Mo (space group Im-3m), N-S pair (interstitial N and S on Mo's site), 108-site supercell, 2.40 Å apart, sharing no host neighbours, N beside 5 Mo
functional: RPBE on rescaled r2SCAN geometries
remark: not checked against measurements; the interaction reaches far, so further shells and periodic images may matter
Eb (positive if bound): 1.001 eV

ruthenium (space group P6_3/mmc), pair of substitutional copper (replacing ruthenium) and interstitial nitrogen atoms, supercell, N_sites = 96
functional: PBEsol on rescaled r2SCAN geometries
remark: not checked against measurements
binding energy of the lowest-energy configuration found (positive = attractive): 0.297 eV